First-principles data

Q: What does CCSD(T)//PBE0-D3(BJ) give for the gas-phase reaction IrCp(CO)(PH3) → IrCp(CO) + PH3 (remark: not checked against measurements; a ground state's spin is unsure)?
A: The bond-breaking enthalpy at 298 K is 251.0 kJ mol⁻¹.